crystal  symmetry  method  average volume per atom [A^3/atom]
La5Al9 intermetallic  R-3m, rhombohedral  r2SCAN  23.6